DFT results

With r2SCAN, we obtain for the (110) surface plane of In5Ti2 (space group P4/mbm) (top layer 2 In (out of TiIn2), then Ti (out of TiIn2) and 2 In) a WF of 4.3 eV.